Calculated properties

Calculations on Ta4Te3S5 (Pm) with r2SCAN+D3(BJ) (remark: doubtful: it includes the strain energy of another functional's geometry) yield an alloy formation enthalpy from the R3m parent compounds TaS₂ and TaTe₂ of 8.014 meV per atom.